First-principles data

TiZrNTe2 (R3m) by PBE+D3(BJ) → volume 19 Å³/atom
tetragonal FeCo<sub>2</sub> (I4/mmm, No. 139) by PET-OMat-S (machine-learned potential) → volume 11 Å³/atom